DFT results

* In2AlSb2As [P3m1, trigonal]: BEEF-vdW calculated bandgap energy 0.00 eV
* SrCa2In4O9 [R32, rhombohedral]: r²SCAN calculated bandgap energy 2.19 eV
* C13H10N4O5 [C2, monoclinic]: HISS calculated bandgap energy 3.34 eV
* α-plumbic oxide, uniaxially strained by -1.6% along [100]: HSE12 calculated bandgap energy 0.46 eV; vs observed: unstrained PbO2 (β, P42/mnm): optical gap 1.7 eV
* kotulskite (palladium monotelluride) [P6_3/mmc, hexagonal], +0.75% shear deformation between [1-100] and [0001]: GGA-PBEsol calculated bandgap energy 0.00 eV; vs observed: unstrained PdTe (NiAs type, P63/mmc): band gap 0 eV (a metal, no gap)
* half-Heusler YNiBi [F-43m], +2% biaxial strain in the (001) plane: optB88-vdW (remark: doubtful: the gap is so narrow that the bands may be crossed or inverted) calculated bandgap energy 0.12 eV
* Ti2ZrRuN4 [P-6m2, hexagonal], at 6 gigapascals: HSE calculated bandgap energy 0.00 eV
* CdHgZn6Te8 [Cm, monoclinic], uniaxially strained by -1.5% along [010]: HSE calculated bandgap energy 1.47 eV